DFT results

We ran N12-SX on tetragonal magnesium vanadium oxide (Mg4VO5) in No. 87 (remark: not the ground state) and found that its calculated E_gap is 2.81 eV.